Computed values

Sc3RhAu2 in P-3m1 by BLYP (remark: doubtful: it includes the strain energy of another functional's geometry) => E_mix (ref. ScRh and ScAu, both Pm-3m) 27.1 meV atom⁻¹